{"formula": "SnP2Se6", "sg": "R3", "xc": "r2SCAN+rVV10", "Sn RMS displacement per axis at 0 K [angstrom]": 0.041, "P RMS displacement per axis at 0 K [angstrom]": 0.047, "Se RMS displacement per axis at 0 K [angstrom]": 0.048}
{"formula": "Ruddlesden-Popper Sr2TiO4", "sg": "I4/mmm", "case": "interstitial O, in the growth that favours it most", "xc": "r2SCAN with HSE06 band edges", "remark": "further charges may be stable", "ΔE_f(q = +1) with the Fermi energy at the VBM [eV]": 0.86}
{"formula": "CrMnIr6", "sg": "P4/mmm", "xc": "r2SCAN+SOC", "magnetocrystalline anisotropy coefficient [MJ/m³]": -0.18, "magnetic anisotropy ΔE [meV per magnetic atom]": -0.062}
{"formula": "IrCoTa", "sg": "C2/m", "xc": "r2SCAN+SOC", "magnetocrystalline anisotropy coefficient [MJ/m³]": 0.82, "magnetic anisotropy ΔE [meV per magnetic atom]": 0.22, "magnetocrystalline anisotropy field μ₀H_A [T]": 5.6, "magnetic hardness parameter √(K/(μ₀M_s²))": 2.75, "upper limit of the energy product [kJ/m³]": 27}
{"formula": "IrRhCr2", "sg": "Pmmm", "xc": "DFT (r2SCAN)", "energy above the ground-state hull [meV per atom]": 11}
{"formula": "Si3N4(10−10) (α-silicon nitride type)/Cu(001) interface", "xc": "r2SCAN+rVV10 with HSE06 band edges", "electron Schottky barrier [eV]": 4.14}
{"formula": "Mo2FeNi3", "sg": "P63/mmc", "xc": "DFT (r2SCAN)", "spin-wave stiffness constant D [meV Å²]": 544, "exchange stiffness A [pJ/m]": 17}
{"formula": "TiV2Ru3", "sg": "P4/mmm", "xc": "DFT (r2SCAN)", "computed VBM–CBM gap [eV]": 0.00}
{"formula": "IrRh9Ni2", "sg": "P4/mmm", "case": "Mössbauer signal from 193Ir nuclei", "xc": "DFT (r2SCAN)", "quadrupole splitting ΔE_Q of Ir [mm/s]": -0.17, "principal component of the electric field gradient at the iridium site [×10²¹ V/m²]": -1.07, "electric field gradient asymmetry η at the iridium nucleus": 0.00}
{"formula": "Y2Ru3Ge", "sg": "R-3m", "xc": "r2SCAN+SOC", "magnetocrystalline anisotropy coefficient [MJ/m³]": 1.55, "magnetic anisotropy ΔE [meV per magnetic atom]": 0.34, "magnetocrystalline anisotropy field μ₀H_A [T]": 17, "magnetic hardness parameter √(K/(μ₀M_s²))": 6.11, "upper limit of the energy product [kJ/m³]": 10}
{"formula": "In2Ir2Mg3", "sg": "R-3m", "case": "Mössbauer signal from 193Ir nuclei", "xc": "DFT (r2SCAN)", "quadrupole splitting ΔE_Q of Ir [mm/s]": 1.24, "principal component of the electric field gradient at the iridium site [×10²¹ V/m²]": 8.01, "electric field gradient asymmetry η at the iridium nucleus": 0.00}
{"formula": "Al5IrSc6", "sg": "Cmmm", "xc": "DFT (r2SCAN)", "principal component of the electric field gradient at the iridium site [×10²¹ V/m²]": 6.23, "electric field gradient asymmetry η at the iridium nucleus": 0.13, "magnitude of C_Q(Ir) [MHz]": 123, "highest pure quadrupole resonance frequency of iridium [MHz]": 61.7}
{"formula": "HfTl2Se3", "sg": "P21/m", "case": "thallium-on-selenium antisite, atomic position 2e: 0.45, 0.25, 0.29", "xc": "DD-RSH-CAM", "(3+/2+) CTL above the VBM [eV]": 0.34, "(3+/2+) CTL below the CBM [eV]": 0.75, "(2+/+) CTL above the VBM [eV]": 0.62, "(2+/+) CTL below the CBM [eV]": 0.46}
{"formula": "CoLaCa", "sg": "Cmcm", "xc": "r2SCAN+SOC", "magnetocrystalline anisotropy coefficient [MJ/m³]": 0.010, "magnetic anisotropy ΔE [meV per magnetic atom]": 0.0060}
{"formula": "Hf3N4", "sg": "C2/m", "case": "Ta on Hf's site, site 4i at 0.23 0 0.73, in the growth that favours it most", "xc": "r2SCAN with HSE06 band edges", "remark": "further charges may be stable", "midgap formation energy [eV]": -0.82}
{"formula": "MnZn3", "sg": "P63/mmc", "xc": "r2SCAN+SOC", "Mn orbital moment for magnetization along the c axis [μB]": 0.011, "manganese orbital moment m_orb for S ∥ a [μB]": 0.009}
{"formula": "PtPd2Sr2", "sg": "C2/c", "xc": "DFT (r2SCAN)", "principal component of the electric field gradient at the platinum site [×10²¹ V/m²]": -16.7, "electric field gradient asymmetry η at the platinum nucleus": 0.13}
{"formula": "VAu8", "sg": "I4/mmm", "xc": "r2SCAN+SOC", "magnetocrystalline anisotropy coefficient [MJ/m³]": 0.11, "magnetic anisotropy ΔE [meV per magnetic atom]": 0.10}
{"formula": "HgSr2O2Br2", "sg": "C2/m", "xc": "DFT (r2SCAN)", "magnitude of C_Q(Hg) [MHz]": 648, "highest pure quadrupole resonance frequency of mercury [MHz]": 325}
{"formula": "Ga4Cu3PtLa2", "sg": "P-4m2", "xc": "DFT (r2SCAN)", "principal component of the electric field gradient at the platinum site [×10²¹ V/m²]": -2.32, "electric field gradient asymmetry η at the platinum nucleus": 0.00}
{"formula": "InMnCuSe3", "sg": "Cm", "xc": "r2SCAN+rVV10", "Cu RMS displacement per axis at 298 K [angstrom]": 0.146, "Mn RMS displacement per axis at 298 K [angstrom]": 0.128, "In RMS displacement per axis at 298 K [angstrom]": 0.120, "Se RMS displacement per axis at 298 K [angstrom]": 0.116}
{"formula": "RuHgKCl6", "sg": "P312", "xc": "r2SCAN+rVV10", "magnitude of C_Q(Hg) [MHz]": 85.7, "highest pure quadrupole resonance frequency of mercury [MHz]": 42.8, "principal component of the electric field gradient at the ruthenium site [×10²¹ V/m²]": 17.8, "electric field gradient asymmetry η at the ruthenium nucleus": 0.07, "magnitude of C_Q(Ru) [MHz]": 198, "highest pure quadrupole resonance frequency of ruthenium [MHz]": 59.2}
{"formula": "Bi4SnTe7", "sg": "P-3m1", "case": "electrons", "xc": "HSE06+SOC", "maximum power factor per unit relaxation time (PF/τ) at room temperature [×10¹⁰ W/(m K² s)]": 2.7, "maximum power factor per unit relaxation time (PF/τ) at 600 K [×10¹⁰ W/(m K² s)]": 7.4, "maximum power factor per unit relaxation time (PF/τ) at 900 K [×10¹⁰ W/(m K² s)]": 17}
{"formula": "Y3VO5(OH)3", "sg": "P21/m", "case": "at 300 K", "xc": "r2SCAN+U", "4ph percentage of the scattering rate of heat-carrying modes": 7, "coherence contribution to lattice thermal conductivity in percent": 13}
{"formula": "Y2IrGa3", "sg": "P63/mmc", "case": "193Ir Mössbauer spectrum", "xc": "DFT (r2SCAN)", "quadrupole splitting ΔE_Q of Ir [mm/s]": 1.92, "principal component of the electric field gradient at the iridium site [×10²¹ V/m²]": 12.4, "electric field gradient asymmetry η at the iridium nucleus": 0.00}
{"formula": "PrTeCl", "sg": "P4/nmm", "case": "p-type conduction", "xc": "hybrid DFT (HSE06)", "Seebeck coefficient at room temperature and a carrier concentration of 1e+21 cm⁻³ [μV K⁻¹]": 28}
{"formula": "IrNiSc2", "sg": "P4/mmm", "xc": "DFT (r2SCAN)", "electric field gradient asymmetry η at the iridium nucleus": 0.00, "magnitude of C_Q(Ir) [MHz]": 137, "highest pure quadrupole resonance frequency of iridium [MHz]": 68.3}
{"formula": "lithium niobate-structured LiTaO3(11−20)/CuAu(101) interface", "xc": "r2SCAN+rVV10", "remark": "this method failed a lab check: a work of adhesion's change between two substrates", "interface separation energy [J/m²]": 1.07, "work of adhesion (capped at twice the metal surface energy) [J/m²]": 1.07, "contact angle [degrees]": 104}
{"formula": "KHg2InBr8", "sg": "P-1", "xc": "r2SCAN+rVV10", "magnitude of C_Q(Hg) [MHz]": 315, "highest pure quadrupole resonance frequency of mercury [MHz]": 167}
{"formula": "Pu2N2F7", "sg": "Cmmm", "xc": "r2SCAN+rVV10", "Pu 6d orbital occupancy per atom": 1.0, "DOS-weighted average of E − E_VBM over occupied Pu 6d states [eV]": -6.15, "Pu 5f orbital occupancy per atom": 4.9, "DOS-weighted average of E − E_VBM over occupied Pu 5f states [eV]": -1.68, "N 2p orbital occupancy per atom": 3.0, "DOS-weighted average of E − E_VBM over occupied N 2p states [eV]": -6.54}
{"formula": "IrNi3Co2", "sg": "Cmmm", "xc": "DFT (r2SCAN)", "principal component of the electric field gradient at the iridium site [×10²¹ V/m²]": -2.20, "electric field gradient asymmetry η at the iridium nucleus": 0.04}
{"formula": "La5AlGe2", "sg": "I4/mcm", "xc": "DFT (r2SCAN)", "net magnetic moment μ [μ_B/atom]": 0.00}